compound, space group, functional, result
NiPdO2, R-3m, PBEsol, largest site-resolved magnetic moment 0.55 μB; saturation magnetization 0.00 T; absolute spin polarisation at the Fermi level 0.0 %; energy advantage of parallel spin alignment over the best alternative arrangement -16 meV per magnetic atom
SbNS₂F₆, "C2/m, #12", r2SCAN+rVV10, mass density 3.25 g/cc; energy relative to the most stable decomposition products 68 meV atom⁻¹; cohesive energy of the solid 3.57 eV atom⁻¹
Li₃PSe₄, "I-42m, #121", HSEsol, mean atomic volume 22.3 Å³/atom
Fr₂RbMnO₄, "P2₁/m, #11", r2SCAN+U, decomposition energy per O₂ released 5.91 eV per molecule; first-step weight loss due to O₂ release 2.5 %
CsLi3Cl4, Cmcm, r2SCAN, computed smallest valence-to-conduction band separation at the same k-point 6.18 eV
Ba₂PbTeO₆, "R-3, #148", r2SCAN+rVV10, mean atomic volume 16.0 Å³/atom
KTaF6, P-31c, r2SCAN, mean atomic volume 21.1 Å³/atom
La6Si3Te14, P3, r2SCAN+rVV10, mass density 6.01 g/cc; energy relative to the most stable decomposition products 62 meV atom⁻¹; cohesive energy of the solid 4.49 eV atom⁻¹